Calculated properties

Calculations on Bi2Sb2Se3Te3 (Cm) with GGA-PBE yield a computed direct band gap of 0.705 eV.
Calculations on the CrFeTe2(0 1 0) surface (No. 44) (17.1 Å slab) with AM05 yield a DOS within ~0.2 eV of E_F of 0.793 states/eV per atom, an electron spin polarization in an energy window around E_F of -14.70 % and a largest single-site spin moment (m_max) of 4.137 μ_B.